Simulation summary

compound, space group, system, method, ΔE_sub [eV]
rock-salt hafnium(IV) carbide, Fm-3m, "Ag incorporated on the Hf sublattice, 1 of 16 replaced", r²SCAN, 7.48